With r2SCAN+rVV10, we obtain for Ga₃Hf₅ (space group P6₃/mcm) a density of 11.85 g/cm³, an energy above competing phases of -11 meV/atom, a cohesive energy of 5.84 eV/atom and a states at Fermi level of 0.67 per eV per atom.
With DFT (r2SCAN), we obtain for C₃N₂Ti₈ (space group R3̄m) a density of 4.78 g/cm³, an energy above competing phases of 16 meV/atom, a cohesive energy of 6.55 eV/atom and a states at Fermi level of 0.48 per eV per atom.
With DFT (r2SCAN), we obtain for NaLi2AsO4 (space group Pmn21) a density of 3.21 g/cm³, an energy above competing phases of -9 meV/atom and a cohesive energy of 4.33 eV/atom.
Calculations on As₁₅BiIn₁₆ (space group I4̄3m) with r2SCAN+rVV10 yield a density of 5.74 g/cm³, an energy above competing phases of 8 meV/atom and a cohesive energy of 3.17 eV/atom.
Calculations on Cu₈Ga₇O₁₆Y (space group C2/m) with r2SCANh yield a density of 6.15 g/cm³ and an energy above competing phases of 47 meV/atom.
With r2SCAN+rVV10, we obtain for MgHg3N4 (space group P-43m) (no spin) a density of 9.13 g/cm³, a cohesive energy of 1.78 eV/atom and a states at Fermi level of 0.78 per eV per atom.
With r2SCAN+rVV10, we obtain for MgRhTi (space group P4/nmm) a density of 6.03 g/cm³, an energy above competing phases of 3 meV/atom, a cohesive energy of 4.77 eV/atom and a states at Fermi level of 0.50 per eV per atom.
Calculations on Rb2Hf3Te6 (space group C2/m) with r2SCAN+rVV10 yield a density of 6.52 g/cm³, an energy above competing phases of 3 meV/atom, a cohesive energy of 4.41 eV/atom and a states at Fermi level of 0.39 per eV per atom.
Calculations on AlCuSe₄Zn₂ (space group I4̄) with r2SCAN+rVV10 yield a density of 5.10 g/cm³, an energy above competing phases of 2 meV/atom and a cohesive energy of 3.54 eV/atom.
Calculations on Mo₁₁RuSi₂₄ (space group P1) with DFT (r2SCAN) yield a density of 6.36 g/cm³, an energy above competing phases of 74 meV/atom and a cohesive energy of 5.41 eV/atom.
With DFT (r2SCAN), we obtain for OScTi (space group P3m1) a density of 4.41 g/cm³, an energy above competing phases of 166 meV/atom, a cohesive energy of 5.83 eV/atom and a states at Fermi level of 0.67 per eV per atom.
Calculations on La₂N₃Ta (space group Immm) with DFT (r2SCAN) yield a density of 8.49 g/cm³, an energy above competing phases of -2 meV/atom, a cohesive energy of 6.55 eV/atom and a states at Fermi level of 0.08 per eV per atom.
Calculations on Ca₁₂CrO₃₂V₇ (space group P1) with DFT (r2SCAN) yield a density of 3.55 g/cm³, an energy above competing phases of 3 meV/atom and a cohesive energy of 5.96 eV/atom.
With r2SCAN+U+rVV10, we obtain for CaFe2O4 (space group Cmcm) a density of 4.82 g/cm³ and an energy above competing phases of 21 meV/atom. As measured, CaFe2O4 (Pnma) has a density of 4.81 g/cm³.
With DFT (r2SCAN), we obtain for NdNi₂Si (space group Cmcm) a density of 7.26 g/cm³, an energy above competing phases of 15 meV/atom and a states at Fermi level of 0.68 per eV per atom.
With DFT (r2SCAN), we obtain for MnSiY (space group P4/nmm) a density of 4.93 g/cm³, an energy above competing phases of -15 meV/atom, a cohesive energy of 4.68 eV/atom and a states at Fermi level of 0.38 per eV per atom.
With DFT (r2SCAN), we obtain for Y2NiRuO6 (space group P21/c) a density of 6.41 g/cm³, an energy above competing phases of 11 meV/atom and a cohesive energy of 6.17 eV/atom.
Calculations on Ra2Ti3Nb4O18 (space group P21/c) with DFT (r2SCAN) yield a density of 5.93 g/cm³, an energy above competing phases of -10 meV/atom and a cohesive energy of 6.65 eV/atom.
With r2SCAN+rVV10, we obtain for InS₂Tl₃ (space group C2/m) a density of 7.67 g/cm³, an energy above competing phases of 72 meV/atom, a cohesive energy of 3.05 eV/atom and a states at Fermi level of 0.09 per eV per atom.
With DFT (r2SCAN), we obtain for Cu₆₃Ir (space group Fm3̄m) (spin-restricted) a density of 9.46 g/cm³, a cohesive energy of 3.94 eV/atom and a states at Fermi level of 0.266 per eV per atom.
With DFT (r2SCAN), we obtain for W2AlB2 (space group Cmmm) a density of 12.48 g/cm³, an energy above competing phases of 50 meV/atom, a cohesive energy of 6.68 eV/atom and a states at Fermi level of 0.31 per eV per atom.
With r2SCAN+rVV10, we obtain for Cu₂Ga₂STe₃ (space group C2) a density of 5.75 g/cm³, an energy above competing phases of 29 meV/atom and a cohesive energy of 3.49 eV/atom.
With r2SCAN+rVV10, we obtain for Ge₂Te₃ (space group C2/m) a density of 4.97 g/cm³, an energy above competing phases of 54 meV/atom and a cohesive energy of 3.13 eV/atom.
With DFT (r2SCAN), we obtain for DyCu2Ge2 (space group I4/mmm) a density of 8.72 g/cm³, an energy above competing phases of -44 meV/atom and a states at Fermi level of 0.22 per eV per atom.
Calculations on AsLaTe (space group Pnma) with r2SCAN+rVV10 yield a density of 6.64 g/cm³, an energy above competing phases of -58 meV/atom and a cohesive energy of 4.79 eV/atom.
Calculations on B₃Eu₄LiN₆ (space group Im3̄m) with DFT (r2SCAN) yield a density of 6.18 g/cm³, an energy above competing phases of -32 meV/atom, a cohesive energy of 5.39 eV/atom and a states at Fermi level of 0.10 per eV per atom. As measured, B3Eu4LiN6 (Im-3m) has a density of 5.93 g/cm³ (cubic, X-ray density).
With r2SCAN+rVV10, we obtain for InS (space group P6₃/mmc) a density of 4.61 g/cm³, an energy above competing phases of 13 meV/atom and a cohesive energy of 3.55 eV/atom. Experimentally, InS (Pnnm) has a density of 5.18 g/cm³.
With r2SCAN+rVV10, we obtain for CoNi₇Si₈ (space group P1̄) a density of 6.12 g/cm³, an energy above competing phases of 3 meV/atom, a cohesive energy of 5.36 eV/atom and a states at Fermi level of 0.23 per eV per atom.
Calculations on InSTb₃ (space group Pnma) with r2SCAN+rVV10 yield a density of 7.82 g/cm³, an energy above competing phases of 44 meV/atom and a states at Fermi level of 0.54 per eV per atom.
Calculations on MgNi₂Sn₂Y (space group P3̄m1) with DFT-PBEsol yield a density of 6.98 g/cm³ and a states at Fermi level of 0.60 per eV per atom.
Calculations on SSb₂Te₂ (space group R3̄m) with r2SCAN+rVV10 yield a density of 5.88 g/cm³, an energy above competing phases of 2 meV/atom and a cohesive energy of 2.92 eV/atom.
With r2SCAN+rVV10, we obtain for alpha-O₈S₂Zr a density of 3.69 g/cm³, an energy above competing phases of -133 meV/atom and a cohesive energy of 5.27 eV/atom. Measurements on it find a density of 3.68 g/cm³ (α, single crystal, X-ray density, X-ray diffraction).